Crystal; Symmetry; System; Theory; Result
MoMn2B4; Immm; -; DFT (r2SCAN); "DOS near EF (about ±0.2 eV) 0.322 states/eV per atom; near-EF spin polarization -20.32 %; maximum local spin moment 2.368 Bohr magnetons"
PtFeTaTi; #216; in the unit cell of TiTaFeCo; r2SCAN+rVV10; "DOS near EF (about ±0.2 eV) 0.993 states/eV per atom; ⟨vF⟩ 3.357 10⁵ m/s; near-EF spin polarization 2.02 %; maximum local spin moment 1.910 Bohr magnetons"
W2N3Br3; Pm; -; OFR2; DOS near EF (about ±0.2 eV) 0.359 states/eV per atom
β-Nb2C; -; strained +1.12% in shear between [11-20] and [1-100]; r2SCAN-L; DOS near EF (about ±0.2 eV) 0.433 states/eV per atom
ReW2S4Se2; #8; -; vdW-DF2; DOS near EF (about ±0.2 eV) 0.515 states/eV per atom
Al3Cu2IrMn3; #189; at p = 12 GPa; DFT-PBEsol; "DOS near EF (about ±0.2 eV) 0.494 states/eV per atom; near-EF spin polarization -34.33 %; maximum local spin moment 2.808 Bohr magnetons"
Cu2Ag2EuBaGe4; #21; -1% [001] uniaxial strain; hybrid DFT (HSE06); "DOS near EF (about ±0.2 eV) 0.300 states/eV per atom; near-EF spin polarization 2.59 %; maximum local spin moment 6.944 Bohr magnetons"
AlGa4N2As3; #160; (0001)-plane biaxial strain: +1%; DFT (r2SCAN); "DOS near EF (about ±0.2 eV) 0.062 states/eV per atom; E(ε) − E(0) 2.098 meV/atom; mean biaxial stress (tension positive) 1.889 GPa"
MoTi2Ge6; #21; (001)-plane biaxial strain: +1%; DFT (LDA); "DOS near EF (about ±0.2 eV) 0.318 states/eV per atom; E(ε) − E(0) 3.033 meV/atom; mean biaxial stress (tension positive) 3.161 GPa"
Sr2ZrTaO6; Fm-3m; -; AM05; DOS near EF (about ±0.2 eV) 0.192 states/eV per atom
Pb5Si4C; Imm2; on the lattice of Sn5Si4C; DFT (r2SCAN); DOS near EF (about ±0.2 eV) 0.335 states/eV per atom
Au2Pd3Ti; #65; -; hybrid DFT (HSE06); DOS near EF (about ±0.2 eV) 0.344 states/eV per atom
CuS; R3m; -; DFT-PBEsol; DOS near EF (about ±0.2 eV) 0.743 states/eV per atom
Ti4SnSiC2; P-6m2; +0.5% uniaxial strain along [11-20]; vdW-DF-cx; DOS near EF (about ±0.2 eV) 0.408 states/eV per atom
AgYO3; #167; -; r2SCAN+rVV10; DOS near EF (about ±0.2 eV) 0.183 states/eV per atom
PdMn2Hf3; #123; -; WC; DOS near EF (about ±0.2 eV) 0.541 states/eV per atom